transition-state theory on PBEsol gives an isolated Ru adatom on Ti(0001) (remark: the same calculation in r2SCAN+rVV10 missed its lab check on barriers; the program warned about an electronic state) a hop frequency per pathway in the easiest direction at 25 °C of 7.7e+06 s⁻¹, a hop frequency per pathway in the easiest direction at 100 °C of 9.7e+07 s⁻¹, a hop frequency per pathway in the easiest direction at 250 °C of 1.8e+09 s⁻¹ and a hop frequency per pathway in the easiest direction at 400 °C of 8.8e+09 s⁻¹.

transition-state theory on RPBE with rev-vdW-DF2's prefactor predicts that one Cu adatom on a bare (001)-oriented surface of the tetragonal W₂N polymorph with the β-Mo₂N crystal structure (remark: the same calculation in r2SCAN+rVV10 missed its lab check on barriers; the surface is metastable, as it has a lower form) has a hop frequency per pathway in the easiest direction at 25 °C of 0.033 s⁻¹, a hop frequency per pathway in the easiest direction at 100 °C of 27 s⁻¹, a hop frequency per pathway in the easiest direction at 250 °C of 59000 s⁻¹ and a hop frequency per pathway in the easiest direction at 400 °C of 4.1e+06 s⁻¹.